Calculated properties

Within rev-vdW-DF2, CH₃C(C)NH₂ adsorbed on the Co/Si-terminated CoSi₂(110) surface (remark: this method missed its lab check) is found to have a formation energy (against CH4(g), NH3(g) and H2(g)) of 2.82 eV.